Compound	Symmetry	Case	Functional	Remark	Result
BaTiV2O8	P-3m1, trigonal	(10-12) face, terminated by O over O, from the bulk band edges	HSE06	-	ionization potential 8.40 eV
m-zirconium(IV) oxide	-	C_O–Al_Zr center	HSE06	-	transition level above valence band (+3/+2) 3.13 eV; transition level below conduction band (+3/+2) 2.08 eV; transition level above valence band (+2/+1) 3.29 eV; transition level below conduction band (+2/+1) 1.92 eV; transition level above valence band (+1/-3) 3.61 eV; transition level below conduction band (+1/-3) 1.60 eV
La3Cu3Bi4	I-43d, cubic	Mg_Cu defect	r2SCAN+rVV10 with HSE06 band edges	-	transition level above valence band (+1/0) 0.53 eV; transition level below conduction band (+1/0) 0.01 eV
BaSi(PO4)2	C2/m, monoclinic	Pr_Ba defect	r2SCAN with HSE06 band edges	-	unpaired electrons outside 4f shells (charge +1) 0.00; unpaired electrons outside 4f shells (charge 0) 1; unpaired electrons outside 4f shells (charge -1) 0.00; unpaired electrons outside 4f shells (charge -2) 1
LuMoO4	C2/c, monoclinic	(11-1) face, terminated by a half-occupied layer of O over Mo	r2SCAN+U	-	filled surface states above valence top 0.16 eV; tensile surface stress averaged over directions -1.4 N/m
ZnGa2VO6	C2/c	(110) surface, ending in O over O and V, from the bulk band edges	HSE06	-	electron affinity 4.45 eV
clinopyroxene CaMgGe2O6	-	(001) face, terminated by 2 O over O, from the bulk band edges	HSE06	-	ionization potential 7.29 eV
rutile germanium(IV) oxide	P42/mnm, tetragonal	N_O defect	PBE0	-	transition level above valence band (0/-1) 2.63 eV
Ba2Al7Si	P-4m2, tetragonal	(112) face, terminated by 2 Al over Ba2Al3Si	r²SCAN	-	work function 3.59 eV
Li3AuS2	Ibam, orthorhombic	(011) face, terminated by a half-occupied layer of Li over S, from the bulk band edges	r²SCAN	-	electron affinity 2.82 eV
B1 lead monosulfide	-	(100) face, terminated by PbS over PbS	r2SCAN+rVV10	-	tensile surface stress averaged over directions 0.3 N/m
Hf3TiO8	P-1, triclinic	Va_O defect, 2i site at (0.43, 0.66, 0.92)	DD-RSH-CAM	further charges may be stable	emission width at 300 K (hole capture at charge +1) 0.74 eV
SrAs2O6	P-31m, trigonal	Va_Sr defect	r2SCAN with HSE06 band edges	further charges may be stable	unpaired electrons (charge +4) 0.00; unpaired electrons (charge +3) 1; unpaired electrons (charge -2) 0.00
Zr4Fe2N	Fd-3m	dilute O solute on N's site	r²SCAN	with a chemical potential of -4.13 eV for the replaced atom	heat of solution from its element -6.15 eV
M'-type ytterbium orthotantalate	-	(001) face, terminated by a half-occupied layer of O over O, YbTa, O and 2 O, from the bulk band edges	HSE06	-	electron affinity 4.21 eV
Au3In	Pmmn, orthorhombic	(010) face, terminated by a half-occupied layer of Au over AuIn	r²SCAN	-	outer atoms move out from slab middle (Au) -0.36 Å